First-principles data

GdFeO3-type BiO$_{3}$Rh; r2SCAN with the gap of HSE06, with independent particles; imaginary part of the film's refractive index at 193 nm 1.72; film refractive index at 193 nm 2.51